Formula & System & Functional & Remark & Result \\
\hline
dehydrated a-SiO2 surface carrying free OH groups (1.4 per nm²) alongside strained, exposed Si atoms & C atom (in C9H17N2Zr; bonded to 3 H and N; one of 4 alike) of reacted ZrCp(NMe2)3 (split into C9H17N2Zr (on O) and C2H6N (on Si)), areal coverage of 0.69 per square nanometer & PBEsol ΔSCF on r2SCAN+rVV10 geometries & not checked against measurements; one small patch, and a learned potential made the glass; the surface is metastable, as it has a lower form; other products may be lower & core-level C 1s binding-energy shift (relative to C bonded to 3 H and N in gaseous ZrCp(NMe2)3) -0.04 eV \\
hydroxylated monoclinic HfO2(-111) surface (2.3 terminal OH/nm², 2.3 bridging OH/nm²) & C atom (in C6H17HfN3; bonded to 2 H, N and Hf) of the adsorbed product of the step O-Hf(NMe2)3* + O → O-Hf(NMe2)2(NMeCH2)* + OH (earlier: Hf(NMe2)4 binds at O-H and loses NMe2 as HNMe2), areal coverage of 0.76 per square nanometer & PBEsol ΔSCF on r2SCAN+rVV10 geometries & not checked against measurements; the product may have lower forms; less sure, as electrons probably drifted into a level that the hole pulls down; about the mean of a spin-split line & core-level C 1s binding-energy shift (relative to C bonded to 3 H and N in gaseous Hf(NMe2)4, a mean over 8 such atoms) -1.33 eV \\